Calculated properties

According to HSE, the point defect Nb_Zn in zinc aluminate spinel [Fd-3m, No. 227] (1 out of 8) (remark: doubtful: it includes the strain energy of another functional's geometry) has an energy of substitution of 3.72 eV.
At the GGA-PBEsol level, the point defect Bi_Te (site 2 of 2) in Ge6SSe3Te2 [P1, No. 1] (1 out of 8) (remark: doubtful: the cells may differ in a second way, such as a distortion that only some of them made, so their differences needn't come from the stated change) shows an energy of substitution of 1.13 eV.
According to HSE, the point defect Pd_Ni in LaIr3Ni2 [P6/mmm, No. 191] (1 out of 12) (remark: doubtful: it includes the strain energy of another functional's geometry) has an energy of substitution of 0.00 eV.
At the HSE level, the point defect O_S in Pt2SSe [P-4m2, No. 115] (1 out of 8) shows an energy of substitution of 1.22 eV.
At the r2SCAN+D3(BJ)-ATM level, Ge substituting for Sb (next to 3 Ga and 1 In) in InGa3PSb3 [P1] (1 in 12) (remark: doubtful: it includes the strain energy of another functional's geometry) shows an energy of substitution of 0.52 eV.
At the HSE level, the point defect Mn_Nb in NbW3 [P42/mmc, No. 131] (1 out of 8) shows an energy of substitution of 2.24 eV.
According to OFR2, the point defect Au_Ni in TiNiAg [I4mm, No. 107] (1 out of 9) (remark: doubtful: it includes the strain energy of another functional's geometry) has an energy of substitution of 0.05 eV.
At the r²SCAN level, the point defect Fe_Mo in Nb2MoRu [Fm-3m, No. 225] (1 out of 8) shows an energy of substitution of 0.57 eV.